Simulation summary

## MgBeSe2 (I-42d)
an independent-particle absorption spectrum (r2SCAN, shifted to HSE06's gap) results
ν$_d$: 21.1
static birefringence Δn (IPA): 0.009
variation of the optical absorption onset with polarisation: 0.06 eV
zero-frequency IPA refractive index n(0): 2.23
ε$_∞$ (IPA): 4.95
calculated absorption onset offset E$_{onset}$ − E$_g$: 0.59 eV

## SrCaCd$_2$O$_4$ (R$\bar{3}$m)
r2SCAN with independent particles and HSE06's gap results
ν$_d$: 24.4
variation of the optical absorption onset with polarisation: 0.10 eV
ε$_∞$ (IPA): 4.02
theoretical maximum solar cell efficiency for a film 500 nm thick: 0.4 %
absorption coefficient at 589 nm: 0.00 per μm

## Bi$_4$Ti$_3$O$_{12}$ (Aea2)
r2SCAN with independent particles and HSE06's gap results
ν$_d$: 22.2
variation of the optical absorption onset with polarisation: 0.14 eV
ε$_∞$ (IPA): 5.67
theoretical maximum solar cell efficiency for a film 500 nm thick: 0.0 %
absorption coefficient at 589 nm: 0.00 per μm

## delafossite LaCuO2 (R-3m)
r2SCAN with independent particles and HSE06's gap results
ν$_d$: 17.3
variation of the optical absorption onset with polarisation: 0.13 eV
ε$_∞$ (IPA): 4.16
theoretical maximum solar cell efficiency for a film 500 nm thick: 0.0 %
absorption coefficient at 589 nm: 0.00 per μm